DFT results

Q: What does hybrid DFT (HSE06) give for CuCd2GaSe4 (I-4) (-1.2% biaxial strain in the (110) plane)?
A: The atomic volume is 25.0 Å³/atom.

Q: What does DFT (r2SCAN) give for RuRh3 (P63/mmc)?
A: The atomic volume is 13.7 Å³/atom.